Computed values

- otherwise H-covered Si(001)-2×1, gain peak (mostly the antisymmetric deformation of CH3 bonded to Si) in the infrared difference spectrum (after less before, reacting groups only, field normal to the surface, 20 cm-1 line width) of the step SiH3CH3(g) → SiH2CH3* + H* (at the two atoms of one dimer (bare Ge and bare Ge)), 2.4 nm² cell: r2SCAN+rVV10 (remark: not checked against measurements; this method's intensities are noisy on Si and Ge, and weak ones by twofold or more; the product may have lower forms) height-matched single-line IR intensity gained per simulation cell 11 km/mol
- alpha-cristobalite SiO₂ (101) surface carrying 4.9 × 10¹⁴ single silanols/cm², gain peak (mostly the skeletal bend at C bonded to three C and N) in the infrared difference spectrum (after less before, reacting groups only, field normal to the surface, 20 cm-1 line width) of the step O-H* + Mo(NtBu)2(NMe2)2 → O-Mo(NtBu)2(NMe2)* + HNMe2, 1.6 nm² cell: r2SCAN+rVV10 (remark: not checked against measurements; the product may have lower forms) height-matched single-line IR intensity gained per simulation cell 16 km/mol
- β-Si₃N₄(0001) with 6.0 NH₂/nm² and 6.0 NH/nm², gain peak (mostly the C-H stretch of CH3 bonded to N; the higher in wavenumber of 2 such) in the infrared difference spectrum (after less before, reacting groups only, field normal to the surface, 20 cm-1 line width) of the step N-H* + Hf(NMe2)4 → N-Hf(NMe2)3* + HNMe2, 1.5 nm² cell: r2SCAN+rVV10 (remark: not checked against measurements; the product may have lower forms) height-matched single-line IR intensity gained per simulation cell 15 km/mol